Computed values

Al8ZnPt4Ni6Hf(1110) surface (No. 139) by r²SCAN (remark: on (1 1 10), C next to Hf, H to Hf and Pt) → r2SCAN activation energy for CH4 dissociation from the gas phase 0.53 eV, dissociation barrier of adsorbed CH4 (r2SCAN) 0.83 eV, transition-state (TS) energy for CH4 splitting at the r2SCAN level 0.53 eV
Cu11NiCa12As12(11-24) surface (No. 189) by r²SCAN (remark: on the NiCu5As6 side of (11−24), C next to Ca and Ni, H to Ni) → r2SCAN activation energy for CH4 dissociation from the gas phase 0.17 eV, dissociation barrier of adsorbed CH4 (r2SCAN) 0.35 eV, transition-state (TS) energy for CH4 splitting at the r2SCAN level 0.17 eV
Pd7Te2(10-11) surface (No. 148) by r²SCAN (remark: on (10−11), next to Pd) → r2SCAN activation energy for CH4 dissociation from the gas phase 0.68 eV, dissociation barrier of adsorbed CH4 (r2SCAN) 0.85 eV, transition-state (TS) energy for CH4 splitting at the r2SCAN level 0.68 eV, adsorption energy ΔE_ads of CH4 dissociated into neighboring fragments, calculated with r2SCAN 0.44 eV
Ru7Hf4As6(111) surface (No. 229) by r²SCAN (remark: on the Hf4Ru6As3 side of (111), next to Ru) → r2SCAN activation energy for CH4 dissociation from the gas phase 0.55 eV, dissociation barrier of adsorbed CH4 (r2SCAN) 0.71 eV, transition-state (TS) energy for CH4 splitting at the r2SCAN level 0.55 eV
Sr2Ge(10-10) surface (No. 189) by r²SCAN (remark: on (10−10), C next to Sr, H to Ge and Sr) → r2SCAN activation energy for CH4 dissociation from the gas phase 0.98 eV, dissociation barrier of adsorbed CH4 (r2SCAN) 1.10 eV, transition-state (TS) energy for CH4 splitting at the r2SCAN level 0.98 eV
orthorhombic perovskite VNdO3(112) surface by r²SCAN (remark: on (112), C next to V, H to O and V) → r2SCAN activation energy for CH4 dissociation from the gas phase 0.89 eV, dissociation barrier of adsorbed CH4 (r2SCAN) 1.11 eV, transition-state (TS) energy for CH4 splitting at the r2SCAN level 0.89 eV
Cu5RhCa6As6(11-22) surface (No. 189) by r²SCAN (remark: on the RhCu2As3 side of (11−22), C next to Ca and Rh, H to Rh) → r2SCAN activation energy for CH4 dissociation from the gas phase 0.21 eV, dissociation barrier of adsorbed CH4 (r2SCAN) 0.41 eV, transition-state (TS) energy for CH4 splitting at the r2SCAN level 0.21 eV
W6KTe8(10-11) surface (No. 148) by r²SCAN (remark: on (10−11), next to W) → r2SCAN activation energy for CH4 dissociation from the gas phase 0.94 eV, dissociation barrier of adsorbed CH4 (r2SCAN) 1.10 eV, transition-state (TS) energy for CH4 splitting at the r2SCAN level 0.94 eV